DFT results

## Mo2Ni6P3 (space group Pmmn), r2SCAN structure, axes a < c < b
r2SCAN results
mean Fermi velocity: 1.86 ×10⁵ m/s